Relaxed structures from a DFT study of interstitial C near the interface of Al2O3 on 4H-SiC(0001)

They can include metastable forms and reference structures, such as a clean host or a free molecule. Learned potentials proposed many of the starting structures, and made any amorphous part.

A periodic cell (Al100C151H8O162Si150, charge +2), relaxed in HSE06:
571
Lattice="10.6706 11.0892 0 -11.5242 11.0892 0 0.2194 0.2714 24.2736" pbc="T T T"
C 5.549 9.617 0.136
C -3.344 11.883 0.136
C 7.731 11.869 0.11
C -0.792 3.052 0.238
C -3.779 3.757 0.212
C -4.604 6.668 0.225
C 0.463 8.207 0.245
C -2.379 8.927 0.228
C -5.503 9.629 0.186
C -1.211 14.186 0.24
C -4.231 14.819 0.218
C -7.248 15.5 0.214
C 3.861 15.557 0.201
C -5.08 17.732 0.214
C -0.022 19.298 0.207
C 0.029 0.075 0.312
C -7.664 7.517 0.27
C -8.524 10.467 0.274
C 2.613 10.539 0.26
C -0.391 11.226 0.282
C -6.356 12.589 0.327
C 4.752 12.635 0.339
C -2.895 19.979 0.27
C 2.21 2.318 0.359
C 1.261 5.203 0.36
C -1.635 5.978 0.422
C 1.786 13.466 0.378
C 0.845 16.34 0.362
C -2.083 17.066 0.43
C 3.48 7.365 0.486
Si -2.512 2.503 0.799
Si -6.354 6.208 0.787
Si -4.188 8.413 0.786
Si 6.862 8.389 0.794
Si 0.885 9.951 0.848
Si -5.03 11.35 0.813
Si 6.045 11.37 0.802
Si -2.921 13.604 0.804
Si 0.452 1.816 0.895
Si -3.369 5.457 0.912
Si 4.825 6.061 0.892
Si -7.174 9.209 0.903
Si 3.936 9.358 0.943
Si -10.24 9.888 0.893
Si -2.091 10.695 0.881
Si 8.975 10.662 0.868
Si 0.031 12.956 0.899
Si -5.911 14.321 0.878
Si 5.18 14.381 0.861
Si -3.801 16.522 0.894
Si 1.265 18.115 0.859
Si 2.619 4.021 1.006
Si 1.563 6.947 0.975
Si -1.192 7.701 0.993
Si -8.041 12.144 0.988
Si 3.062 12.206 1.006
Si 2.203 15.172 1.016
Si -1.634 18.784 1
Si -0.427 4.711 1.061
Si -0.829 15.837 1.065
C -2.51 2.513 2.723
C -6.358 6.236 2.715
C -4.184 8.442 2.709
C 6.882 8.432 2.709
C -5.056 11.381 2.732
C 6.028 11.378 2.72
C -2.929 13.609 2.733
C 0.484 1.797 2.782
C 2.604 4.016 2.848
C -3.366 5.474 2.792
C 4.748 6.19 2.764
C 1.739 6.955 2.813
C -1.217 7.706 2.843
C -7.21 9.206 2.776
C 3.876 9.196 2.777
C -10.193 9.921 2.78
C 0.909 9.947 2.752
C -2.081 10.665 2.77
C 9.004 10.659 2.76
C -8.059 12.14 2.83
C 3.042 12.173 2.847
C 0.064 12.908 2.789
C -5.924 14.344 2.772
C 5.176 14.37 2.76
C -3.801 16.554 2.785
C 1.32 18.064 2.768
C -1.655 18.793 2.849
C -0.391 4.732 2.887
C 2.187 15.132 2.858
C -0.81 15.837 2.892
Si -1.239 1.294 3.396
Si -2.115 4.227 3.438
Si -5.081 5.005 3.398
Si 3.044 5.732 3.446
Si -2.941 7.207 3.414
Si 5.184 7.937 3.378
Si -5.909 7.955 3.361
Si -8.914 8.693 3.413
Si 2.163 8.707 3.416
Si -0.8 9.448 3.418
Si -3.783 10.161 3.389
Si 7.303 10.155 3.382
Si -6.754 10.908 3.418
Si 4.333 10.929 3.425
Si -9.774 11.639 3.424
Si 1.325 11.665 3.426
Si -1.655 12.395 3.402
Si -4.629 13.104 3.381
Si 6.454 13.116 3.369
Si -7.618 13.865 3.444
Si 3.483 13.898 3.45
Si -2.528 15.322 3.437
Si -5.49 16.057 3.429
Si 2.618 16.862 3.422
Si -3.373 18.287 3.408
Si -1.234 20.526 3.423
Si 0.898 3.499 3.469
Si 0.031 6.465 3.486
Si 0.482 14.611 3.472
Si -0.368 17.571 3.465
C -1.233 1.298 5.29
C 0.906 3.506 5.337
C -2.097 4.241 5.318
C -5.077 5 5.291
C 3.039 5.736 5.321
C 0.051 6.467 5.346
C -2.94 7.212 5.301
C 5.168 7.946 5.274
C -5.918 7.953 5.27
C -8.909 8.688 5.304
C 2.182 8.688 5.3
C -0.796 9.439 5.304
C -3.787 10.16 5.285
C 7.302 10.157 5.276
C -6.771 10.906 5.302
C 4.321 10.904 5.301
C -9.768 11.642 5.307
C 1.33 11.646 5.31
C -1.654 12.39 5.298
C -4.641 13.113 5.284
C 6.449 13.115 5.273
C -7.626 13.864 5.321
C 3.474 13.874 5.326
C 0.486 14.602 5.342
C -2.519 15.333 5.32
C -5.501 16.076 5.308
C 2.618 16.838 5.312
C -0.369 17.563 5.337
C -3.374 18.296 5.297
C -1.23 20.527 5.305
Si 0.475 1.778 5.937
Si 2.615 4.004 5.946
Si -3.371 5.488 5.927
Si -6.346 6.236 5.928
Si 4.75 6.225 5.934
Si -1.235 7.714 5.935
Si -4.22 8.443 5.925
Si 6.874 8.439 5.92
Si -7.199 9.18 5.924
Si 3.893 9.179 5.928
Si 0.906 9.923 5.939
Si -2.085 10.665 5.923
Si 9.007 10.661 5.917
Si -5.065 11.389 5.921
Si 6.029 11.391 5.916
Si -8.057 12.133 5.929
Si 3.039 12.142 5.93
Si 0.052 12.875 5.943
Si -2.943 13.609 5.933
Si 8.148 13.606 5.926
Si -5.912 14.349 5.931
Si 5.185 14.362 5.923
Si 2.193 15.108 5.945
Si -0.805 15.833 5.947
Si -3.793 16.573 5.932
Si 1.337 18.057 5.948
Si -1.661 18.798 5.926
Si 0.481 21.005 5.931
Si -0.385 4.735 5.951
Si 1.759 6.964 5.952
C 0.481 1.778 7.815
C 2.617 4.004 7.823
C -0.379 4.738 7.826
C -3.359 5.493 7.804
C 4.75 6.228 7.814
C 1.761 6.956 7.829
C -1.23 7.713 7.807
C -4.224 8.441 7.811
C 6.869 8.438 7.802
C -7.205 9.179 7.819
C 3.887 9.179 7.818
C 0.912 9.909 7.819
C -2.087 10.663 7.807
C 9.005 10.663 7.797
C -5.076 11.385 7.805
C 6.018 11.387 7.797
C -8.058 12.136 7.808
C 3.04 12.137 7.81
C 0.058 12.868 7.824
C -2.948 13.608 7.818
C 8.145 13.609 7.809
C -5.91 14.357 7.811
C 5.189 14.363 7.806
C 2.193 15.098 7.825
C -0.804 15.828 7.826
C -3.785 16.579 7.806
C 4.325 17.32 7.815
C 1.336 18.043 7.828
C -1.659 18.799 7.8
C 0.485 20.997 7.812
Si -0.814 3.002 8.432
Si -1.657 5.992 8.442
Si -2.519 8.937 8.443
Si 8.576 8.935 8.43
Si -0.372 11.136 8.44
Si -3.382 11.879 8.444
Si 7.712 11.881 8.435
Si -6.346 12.628 8.427
Si 4.751 12.634 8.424
Si -9.332 13.366 8.444
Si 1.769 13.371 8.449
Si -1.237 14.094 8.438
Si 6.889 14.872 8.449
Si -7.194 15.587 8.436
Si 3.905 15.592 8.439
Si -2.081 17.078 8.441
Si 0.049 19.271 8.445
Si -0.802 22.224 8.428
Si 1.331 5.228 8.457
Si -4.635 6.715 8.457
Si 3.466 7.454 8.457
Si 0.476 8.184 8.456
Si -5.5 9.664 8.466
Si 5.596 9.664 8.459
Si -8.485 10.417 8.451
Si 2.611 10.419 8.459
Si -4.205 14.868 8.452
Si 0.905 16.318 8.459
Si -5.062 17.801 8.453
Si 3.041 18.545 8.456
C -0.828 2.987 10.307
C -1.638 6.007 10.309
C -4.629 6.707 10.341
C -2.523 8.941 10.319
C 8.57 8.94 10.303
C -0.367 11.119 10.322
C -3.408 11.868 10.341
C 7.688 11.875 10.328
C -6.347 12.642 10.298
C 4.751 12.646 10.295
C -9.327 13.374 10.35
C -1.25 14.077 10.317
C -7.191 15.581 10.323
C 3.906 15.583 10.331
C -2.064 17.092 10.307
C -5.056 17.794 10.334
C 0.058 19.258 10.334
C -0.799 22.21 10.306
C 1.332 5.211 10.356
C 3.457 7.447 10.351
C 0.486 8.167 10.35
C -5.514 9.655 10.375
C 5.583 9.654 10.362
C -8.487 10.432 10.356
C 2.609 10.431 10.366
C 1.775 13.374 10.356
C -4.192 14.889 10.361
C 6.9 14.893 10.358
C 0.902 16.297 10.362
C 3.03 18.539 10.352
Si 0.473 1.764 10.892
Si 2.629 4.008 10.931
Si -0.406 4.728 10.925
Si 4.767 6.222 10.938
Si -2.096 10.657 10.909
Si 8.995 10.658 10.888
Si 0.052 12.854 10.9
Si -2.966 13.591 10.893
Si 8.126 13.596 10.886
Si -5.892 14.362 10.896
Si 5.203 14.362 10.908
Si 2.203 15.097 10.939
Si -0.835 15.817 10.939
Si 4.339 17.313 10.942
Si -1.666 18.815 10.938
Si 0.477 20.978 10.938
Si -3.307 5.544 11.023
Si 1.756 6.923 10.965
Si -1.239 7.725 10.959
Si -4.219 8.423 11
Si 6.876 8.422 10.99
Si -7.226 9.171 10.96
Si 3.876 9.169 10.959
Si 0.906 9.884 10.963
Si -5.125 11.383 10.987
Si 5.974 11.384 10.974
Si -8.037 12.166 10.956
Si 3.065 12.164 10.963
Si -3.734 16.633 11.023
Si 1.325 18.013 10.955
H 0.501 1.711 12.366
H 4.738 6.192 12.428
H 0.085 12.802 12.375
H 4.307 17.287 12.432
O -0.512 4.664 12.503
O -2.009 10.728 12.546
O 9.065 10.732 12.522
O 7.998 13.546 12.547
O -0.948 15.753 12.522
O 2.795 4.028 12.607
O 1.848 6.875 12.631
O -1.35 7.9 12.616
O -4.172 8.286 12.599
O 6.917 8.281 12.586
O -7.37 9.272 12.62
O 3.739 9.261 12.615
O 0.877 9.676 12.612
O -5.368 11.428 12.622
O 5.739 11.424 12.6
O -7.897 12.271 12.639
O 3.211 12.263 12.644
O -3.086 13.518 12.554
O -5.886 14.299 12.564
O 5.207 14.298 12.582
O 2.364 15.112 12.62
O 1.409 17.965 12.618
O -1.773 18.984 12.586
O 0.458 20.786 12.582
O -3.087 5.696 12.654
O -3.522 16.794 12.651
Al -2.972 7.412 13.544
Al 4.239 10.836 13.464
Al -6.896 10.86 13.47
Al 3.637 14.034 13.534
Al -7.454 14.051 13.514
Al -3.406 18.493 13.53
Al -1.747 4.108 13.62
Al 1.595 19.582 13.64
Al -1.377 20.523 13.64
Al 2.019 8.485 13.677
Al -0.941 9.437 13.685
Al 9.122 12.137 13.727
Al -4.616 13.445 13.731
Al -2.156 15.172 13.653
Al -1.962 12.122 13.755
Al 6.487 13.474 13.757
Al 2.544 5.422 13.914
Al 2.121 16.516 13.913
O -0.78 2.619 14.095
O -1.188 13.689 14.118
O 10.431 11.101 14.404
O -0.649 11.099 14.456
O -3.347 3.78 14.595
O -2.378 8.89 14.643
O -8.402 10.148 14.622
O 2.709 10.112 14.626
O -3.571 12.109 14.602
O 7.521 12.124 14.582
O -6.358 13.103 14.615
O 4.726 13.079 14.637
O -3.778 14.845 14.562
O -2.799 19.943 14.593
O 3.946 4.413 14.69
O 3.51 15.51 14.71
O 2.434 18.181 14.713
O 0.051 19.869 14.729
O 2.836 7.08 14.753
O 0.473 8.798 14.807
O 1.259 4.533 14.912
Al -10.066 11.007 14.879
Al 1.056 10.975 14.921
O -9.57 12.708 14.95
O 0.847 15.609 14.947
O -1.333 5.255 14.98
O 1.569 12.683 14.96
Al 0.286 13.854 15.042
Al 0.666 2.778 15.057
O 5.122 10.505 15.136
O -1.76 16.285 15.064
O -3.492 6.823 15.217
O -6.042 10.614 15.239
O -3.902 17.878 15.22
Al -3.108 5.16 15.705
Al -3.585 16.193 15.697
Al -4.41 11.222 15.812
Al 6.684 11.18 15.755
Al 0.131 5.476 15.925
Al -0.279 16.545 15.962
Al 3.812 9.606 16.064
Al -7.366 9.677 16.123
Al -3.01 8.371 16.205
Al -6.772 12.418 16.18
Al 4.317 12.455 16.23
Al -3.368 19.425 16.181
Al -7.065 15.419 16.368
Al 4.002 15.5 16.396
Al 2.833 7.136 16.514
Al 2.394 18.264 16.464
Al -0.088 19.678 16.517
O -0.275 2.336 16.595
Al 0.376 8.597 16.622
O -10.649 10.586 16.628
O -0.582 13.477 16.615
O 0.534 17.968 16.59
O 0.935 6.874 16.655
O 0.564 10.61 16.706
O -5.294 15.437 16.745
O 4.529 8.015 16.801
O -6.62 8.061 16.81
O 7.403 9.977 16.811
O 5.782 15.499 16.755
O -8.855 8.891 16.88
O 2.306 8.864 16.908
O -3.735 10.021 16.898
O -5.136 12.477 16.913
O 5.982 12.477 16.89
O 3.528 11.09 17.08
O -7.766 11.207 17.09
O -7.5 13.809 17.071
O 3.612 13.873 17.1
O -1.812 19.473 17.129
O 3.27 5.468 17.219
O -2.1 5.173 17.272
O -1.461 8.309 17.27
O -2.699 16.053 17.312
O 2.807 16.646 17.26
Al 0.04 0.873 17.492
O 0.412 4.563 17.477
Al -0.145 12.078 17.572
O -0.111 15.803 17.638
Al -1.076 3.583 17.717
O -3.844 7.465 17.672
Al -4.67 14.031 17.708
Al 6.365 14.072 17.686
Al -1.492 14.624 17.738
O -4.222 18.497 17.695
Al -9.347 10.393 17.909
Al 1.956 10.396 17.924
Al 5.671 7.868 18.14
O -2.992 13.674 18.132
O 8.037 13.867 18.137
Al -2.303 6.666 18.236
Al -5.505 7.78 18.172
Al 1.952 4.833 18.268
O 9.302 11.35 18.398
O -9.887 12.113 18.393
O 1.447 12.192 18.363
Al -8.268 12.945 18.43
Al 1.422 16.297 18.412
Al -3.002 17.407 18.368
O -1.413 11.194 18.5
Al 7.392 10.409 18.601
Al 2.828 13.274 18.561
O 0.547 8.971 18.693
Al -4.027 10.269 18.689
O 0.095 20.114 18.703
O 5.691 9.564 18.801
O -5.598 9.466 18.879
Al -1.638 19.84 18.936
Al -1.218 9.42 18.963
O 2.421 3.327 19.14
O -0.839 13.639 19.182
O 1.918 14.694 19.199
O -0.514 2.67 19.253
O -8.491 10.031 19.38
O 2.834 10.265 19.417
Al 4.521 10.717 19.445
Al -2.357 12.518 19.426
O 4.224 12.48 19.439
Al 8.637 12.681 19.418
O -5.414 14.508 19.354
O 5.735 14.646 19.362
O -1.764 18.121 19.399
O -5.798 6.507 19.505
O 5.283 6.508 19.46
O -0.966 6.95 19.486
O -6.935 12.195 19.489
O -3.035 5.694 19.613
O 1.582 5.886 19.61
O -2.921 9.212 19.565
O 8.283 9.258 19.598
O -4.134 11.845 19.554
O 6.907 11.936 19.562
Al 0.825 7.499 19.73
Al -6.846 10.388 19.719
O 1.255 17.567 19.706
O -3.546 16.544 19.799
Al -4.651 5.212 19.882
Al 1.365 19.503 19.87
Al -5.204 16.169 19.958
Al 1.027 2.704 20.065
Al 0.573 13.961 20.144
O 2.801 7.922 20.306
Al -5.599 13.07 20.439
Al 5.467 13.291 20.486
O -7.643 8.23 20.566
Al -1.835 6.132 20.824
Al 4.163 6.954 20.793
O -0.927 9.661 20.832
Al 2.728 9.571 21.019
Al -2.238 17.333 20.971
Al -6.672 6.955 21.086
O -1.81 12.169 21.14
O -10.008 12.375 21.07
O 1.175 12.562 21.081
O -1.307 20.751 21.081
O 4.447 10.284 21.226
O 9.168 12.234 21.192
O 0.184 15.313 21.187
O 0.758 3.992 21.275
Al 1.601 5.618 21.441
Al -2.54 9.158 21.4
Al 8.482 9.176 21.425
Al 0.996 16.946 21.44
O 0.501 7.177 21.538
O -6.572 10.352 21.479
Al -0.138 11.247 21.528
Al 10.699 11.336 21.531
O 3.436 5.489 21.627
O -7.065 13.627 21.616
O 4.026 13.775 21.642
O 2.971 16.645 21.63
O 0.97 20.03 21.576
O -4.569 5.195 21.74
O -2.706 7.355 21.735
O -0.643 17.931 21.742
O -3.467 18.485 21.659
O -5.294 7.907 21.823
O 1.186 9.939 21.767
O -4.27 13.381 21.768
O 6.794 13.464 21.786
O -5.218 16.165 21.805
O 5.346 7.832 21.911
O 7.191 10.341 21.931
O -1.796 4.68 21.951
O -3.764 10.332 21.978
O -2.345 15.773 22.03
Al -8.065 9.341 22.076
Al -8.523 12.535 22.122
Al 2.61 12.671 22.181
Al 5.611 9.652 22.395
Al -3.126 12.007 22.375
Al 7.801 12.016 22.361
Al -3.441 3.974 22.526
Al -5.309 9.62 22.496
Al -3.917 15.006 22.519
Al -4.873 17.863 22.531
Al -0.494 19.615 22.527
Al -4.175 6.81 22.575
O 2.922 8.492 22.635
Al 0.143 8.673 22.568
Al -7.467 15.143 22.618
Al -0.236 4.087 22.743
Al 3.498 15.259 22.65
Al -0.726 15.321 22.75
O -8.373 10.96 23.046
O -7.487 8.06 23.122
O -1.641 9.154 23.104
O -2.253 20.164 23.148
O 2.651 2.83 23.186
O 1.135 5.291 23.228
O 2.975 11.277 23.163
O -11.2 11.437 23.178
O -0.364 11.686 23.171
O 2.163 14.04 23.208
O 0.749 16.406 23.225
H -6.146 12.858 23.507
H 4.924 12.915 23.523
H -1.371 6.286 23.605
C 3.369 8.025 23.595
H -1.801 17.392 23.618
